Calculated properties

Task: estimate the rev-vdW-DF2 result for the reaction AlHI* → AlI* + H* on Al/Cu-terminated η2-CuAl(001) (axes b < c < a).
Answer: Al-H bond length in the transition state (breaking bond) 2.64 angstrom, absolute value of the transition-state imaginary frequency, frozen slab 386 cm-1, net Bader charge of the adsorbate at the transition state -0.46 e and ZPE difference between transition state and initial state -0.06 eV

Q: What does rev-vdW-DF2 give for H transfer to the surface (AlH(CH₃)₂* → Al(CH₃)₂* + H*) on the Al-terminated RuAl(100) slab with a preadsorbed Cl layer of 5.6 atoms nm⁻² (1.07 nm² of surface per periodic cell) (remark: the barrier may be too high, as the path starts above the reactants' lowest state; the search may have missed a lower arrangement of the layer)?
A: The Al-H bond length in the transition state (breaking bond) is 3.07 angstrom, the absolute value of the transition-state imaginary frequency, frozen slab is 256 cm-1, the net Bader charge of the adsorbate at the transition state is -0.11 e and the ZPE difference between transition state and initial state is -0.06 eV.

Q: What does rev-vdW-DF2 give for AlH₂(CH₃)(ads) → AlH(CH₃)(ads) + H(ads) on Al-terminated D023-ZrAl₃(110)?
A: The Al-H bond length in the transition state (breaking bond) is 3.09 angstrom, the absolute value of the transition-state imaginary frequency, frozen slab is 263 cm-1, the net Bader charge of the adsorbate at the transition state is -1.23 e and the ZPE difference between transition state and initial state is -0.07 eV.